r2SCAN+rVV10 gives the band of the antisymmetric Si-H stretch of SiH3 bonded to Ge (2 modes per cell) at the reacting site after the step SiH4(g) → SiH3* + H* (at the two atoms of one dimer (bare Si and bare Ge)) on Si(001)-(2×1) slab with the remaining surface sites passivated by hydrogen (2.4 nm² cell) (remark: the product may have lower forms) an intensity-weighted centroid of the harmonic frequencies of 2216 cm^-1, a ν_anh (Morse estimate) of 2139 cm^-1 and a harmonic frequency with H replaced by D of 1601 cm^-1.
r2SCAN+rVV10 predicts that the band of the bend of OH bonded to Si (4 modes per cell) at the reacting site after the step O-H* + SiMe3Cl → O-SiMe2Cl* + CH4 on α-cristobalite SiO2(101) with 4.9 single silanols per nm² (1.6 nm² cell) (remark: such values missed their lab check in r2SCAN+rVV10; the product may have lower forms) has an intensity-weighted centroid of the harmonic frequencies of 890 cm^-1 and a harmonic frequency with H replaced by D of 656 cm^-1.